DFT results

Formula & Space group & Case & Method & Remark & Result \\
\hline
CaZnGe & P63/mmc & - & r2SCAN & - & volume 21.6 Å³/atom \\
RuPrNaH6 & P4/nmm & - & PBEsol & - & energy of formation -0.48 eV/atom \\
orthorhombic lead(II) oxide & - & +1.2% biaxial strain parallel to (100) & rev-vdW-DF2 & - & energy relative to the unstrained cell 1.274 meV/atom; mean in-plane stress, positive in tension 1.049 GPa \\
Hf5Se3S & Cm & - & PBEsol & - & density of states within about 0.2 eV of the Fermi level 0.457 states/eV per atom \\
MgLi2I4 & P-1 & - & PBEsol & - & volume 29.4 Å³/atom \\
VHf2S2Se4 & P-3m1 & - & v2-sregTM & - & density of states within about 0.2 eV of the Fermi level 0.240 states/eV per atom; spin polarisation near the Fermi level 79.39 %; largest spin moment on one atom 1.275 μB \\
SnAuSc & Pnma & - & PET-MAD-S 1.6 (machine-learned potential) & - & lowest optical phonon at the zone centre (negative if imaginary) 34.13 cm⁻¹ \\
CdAsP & C2 & at 1 GPa & PET-OMAD-S (machine-learned potential) & - & volume 20.1 Å³/atom \\
FeSi & P21/c & +1.6% uniaxial strain along [100] & PBEsol & - & density of states within about 0.2 eV of the Fermi level 0.948 states/eV per atom; spin polarisation near the Fermi level -24.23 %; largest spin moment on one atom 0.791 μB; energy relative to the unstrained cell 3.183 meV/atom; uniaxial stress, positive in tension 5.583 GPa \\
SnGaIr2Fe4 & P-4m2 & lattice parameters set to Fe4Ir2GaGe values & HSEsol & - & density of states within about 0.2 eV of the Fermi level 0.266 states/eV per atom; spin polarisation near the Fermi level 5.35 %; largest spin moment on one atom 3.274 μB \\
Rb2Ge3Te5 & C2/m & - & PET-MAD-S 1.6 (machine-learned potential) & - & lowest optical phonon at the zone centre (negative if imaginary) 17.15 cm⁻¹ \\
AlFe14Ge & Cmmm & - & HSE06 & - & net moment 2.49 μB/atom \\
Cu6S5Se & C222 & - & LDA & - & density of states within about 0.4 eV of the Fermi level 0.750 states/eV per atom \\
Pt4Cu3Co & P4/mmm & lattice parameters set to CoCu3Al4 values & N12 & - & net moment 0.34 μB/atom \\
HgMgSe2 & R3m & - & r²SCAN-L & - & mean electron mass 0.07 m_e \\
NiAuS2 & P2/c & - & r2SCAN & - & density of states within about 0.2 eV of the Fermi level 0.581 states/eV per atom; shear modulus (Hill average) 33.92 GPa; Young's modulus (Hill average) 91.71 GPa; Poisson's ratio (Hill average) 0.352; longitudinal speed of sound in a polycrystal 4.356 km/s; transverse speed of sound in a polycrystal 2.083 km/s \\
Pb2Pd2Sr & P4/nmm & lattice parameters set to SrPd2Sn2 values & HSE06 & - & calculated band gap 0.00 eV \\
GaAl3BP5 & Cm & under uniaxial strain of +2% in the [001] direction & HSE06 & - & calculated band gap 1.80 eV \\
α-magnesium pyrovanadate & - & - & r2SCAN & without LO-TO splitting & top optical phonon 999 cm-1 \\
Si2H2Cl4 & P21/c & - & r²SCAN+rVV10 & - & mean distance from the Si site to its first shell of neighbours 1.475 Å \\
MgCu2TiTe4 & I-4 & - & HSEsol & - & calculated band gap 1.38 eV \\
rhombohedral potassium niobate & R3m & -3% biaxial strain parallel to (11-20) & LDA & - & hole mass (harmonic mean over directions) 1.382 m_e; energy relative to the unstrained cell 26.14 meV/atom; mean in-plane stress, positive in tension -11.63 GPa \\
B13N2 & R-3m & - & AM05 & - & density of states within about 0.4 eV of the Fermi level 0.179 states/eV per atom \\
TaLaSrBaO6 & Cm & - & HSE06 & doubtful & hole mass (harmonic mean over directions) 2.980 m_e \\